Simulation summary

compound; symmetry; case; functional; remark; result
LaB5C; P4mm, #99; point defect N_{C}, 1 of 4 replaced; PBE; doubtful; substitution energy 1.4 eV
GeAsSe; -; freestanding sheet; r2SCAN+rVV10; -; ionization potential 5.9 eV
ZrTiSi2; P21/m; (010) surface, 3.7 Å film; PW91; -; density of states within about 0.2 eV of the Fermi level 0.722 states/eV per atom
zinc-blende SiGe; F-43m; Bi substituting for Si, 1 in 27; MACE-MPA-0 (machine-learned potential); -; substitution energy 1.0 eV